- tetragonal Pd5Ti3 in P4/mmm: DFT-r2SCAN density of states within about 0.4 eV of the Fermi level 0.700 states/eV per atom
- La8SbP3Te4 in R-3m: r2SCAN+D3(BJ)+SOC density of states within about 0.4 eV of the Fermi level 0.418 states/eV per atom